[r²SCAN+rVV10] freestanding ZrO₂ membrane with (011) faces and 8 cation layers, derived from the monoclinic P21/c polymorph, with 3 H2O taken up on each face per 38 Å² cell (remark: not checked against measurements; sensitive to the arrangement of H; the k-mesh can miss a band edge): E_vac − E_CBM(bulk) averaged over both faces = 1.84 eV